Calculated properties

We ran PBE on the (110) surface of IrRh (Pmmm) (4.4 Å film) and found that its mean distance to the nearest neighbour is 2.645 Å, its distance between the film's outermost nuclei is 2.194 Å and its shortest distance between two atoms is 2.626 Å.
We ran PBEsol on the (0 1 0) facet of CoFe (Cmmm, orthorhombic) (slab thickness = 15.9 Å) and found that its mean distance to the nearest neighbour is 2.405 Å, its distance between the film's outermost nuclei is 14.11 Å and its shortest distance between two atoms is 2.357 Å.
When the (1 0 0) facet of Cu2Sb-type manganese aluminum germanide (P4/nmm, tetragonal) (slab thickness = 3.9 Å) is calculated with PBEsol, the mean distance to the nearest neighbour is 2.498 Å, the distance between the film's outermost nuclei is 2.623 Å and the shortest distance between two atoms is 2.492 Å.
We ran PBEsol on the (11-20) facet of ZnPbNP (P3m1, trigonal) (slab thickness = 3.8 Å) and found that its mean distance to the nearest neighbour is 2.063 Å, its distance between the film's outermost nuclei is 2.880 Å and its shortest distance between two atoms is 1.925 Å.